* tetragonal sodium bismuth fluoride (I4₁/amd): HSE12s theoretical Eg 6.26 eV
* SrPdZn2In (Imm2): DFT-r2SCAN V/N 21.8 Å³/atom
* tetragonal titanium tantalum carbide (Ti₄TaC₄) (I4/m): DFT-PBEsol heat of formation -0.86 eV/atom
* chalcopyrite silver thiogallate (I4̄2d), biaxially strained by -1.5% in the (110) plane: PET-OMat-S (machine-learned potential) lowest optical-branch frequency at the BZ center (negative for an imaginary mode) 30.00 1/cm
* tetragonal KLi₂PS₄ (I4̄2m): DFT-HSE06 V/N 21.6 Å³/atom
* orthorhombic Al₂AsGa₂P₂Sb (Pmm2): DFT (LDA) (remark: without LO-TO splitting) top zone-centre optical mode 418 1/cm
* cubic hydrogen (Pa3̄), pressure: 2 GPa: vdW-DF theoretical lowest direct bandgap 10.13 eV [expt.: H2 (solid, P63/mmc): optical gap 10.9 eV (electronic excitation threshold at zero pressure)]
* body-centered cubic barium, biaxially strained by +3% in the (001) plane: DFT-HSE06 density of states within about 0.2 eV of the Fermi energy 1.131 states/eV per atom, average band velocity magnitude at EF 3.880 10⁵ m/s, E_strain 4.060 meV atom⁻¹, average in-plane normal stress (+ tensile, − compressive) 0.315 GPa